Crystal, Symmetry, Functional, Result
rhombohedral K3Ce3MnS8, No. 166, r²SCAN+rVV10, main component Vzz of the EFG tensor at K -1.80 ×10²¹ V/m²; asymmetry parameter of the electric field gradient at K 0.33; magnitude of the K quadrupole coupling constant 2.63 MHz; K NQR frequency ν_NQR (highest line) 1.34 MHz; main component Vzz of the EFG tensor at Mn 1.26 ×10²¹ V/m²; asymmetry parameter of the electric field gradient at Mn 0.01
monoclinic Nb2(PO4)3, No. 15, r²SCAN, main component Vzz of the EFG tensor at Nb 4.15 ×10²¹ V/m²; asymmetry parameter of the electric field gradient at Nb 0.03; magnitude of the Nb quadrupole coupling constant 32.1 MHz; Nb NQR frequency ν_NQR (highest line) 5.35 MHz
triclinic NaLiLa2Ti4O12, No. 1, r²SCAN, main component Vzz of the EFG tensor at Na -1.38 ×10²¹ V/m²; asymmetry parameter of the electric field gradient at Na 0.05; magnitude of the Na quadrupole coupling constant 3.48 MHz; Na NQR frequency ν_NQR (highest line) 1.74 MHz; main component Vzz of the EFG tensor at Li -0.156 ×10²¹ V/m²; asymmetry parameter of the electric field gradient at Li 0.36
hexagonal Ca6IrTe2, No. 189, r²SCAN+rVV10, main component Vzz of the EFG tensor at Te -3.01 ×10²¹ V/m²; asymmetry parameter of the electric field gradient at Te 0.00
cubic Nb6RuIn, No. 200, r²SCAN, main component Vzz of the EFG tensor at Nb 9.58 ×10²¹ V/m²; asymmetry parameter of the electric field gradient at Nb 0.93; magnitude of the Nb quadrupole coupling constant 74.1 MHz; Nb NQR frequency ν_NQR (highest line) 11.4 MHz; main component Vzz of the EFG tensor at Ru 0.00 ×10²¹ V/m²; main component Vzz of the EFG tensor at In 0.00 ×10²¹ V/m²
Sr3Pd2Sb4, C2/m, r²SCAN+rVV10, main component Vzz of the EFG tensor at Pd -5.68 ×10²¹ V/m²; asymmetry parameter of the electric field gradient at Pd 0.95; magnitude of the Pd quadrupole coupling constant 90.7 MHz; Pd NQR frequency ν_NQR (highest line) 24.2 MHz
marcasite-type manganese diantimonide, -, r²SCAN, main component Vzz of the EFG tensor at Mn 2.29 ×10²¹ V/m²; asymmetry parameter of the electric field gradient at Mn 0.85; magnitude of the Mn quadrupole coupling constant 18.3 MHz; Mn NQR frequency ν_NQR (highest line) 4.96 MHz; main component Vzz of the EFG tensor at Sb 16.4 ×10²¹ V/m²; asymmetry parameter of the electric field gradient at Sb 0.92
orthorhombic Y2AlSi2, No. 71, r²SCAN, main component Vzz of the EFG tensor at Si 3.39 ×10²¹ V/m²; asymmetry parameter of the electric field gradient at Si 0.83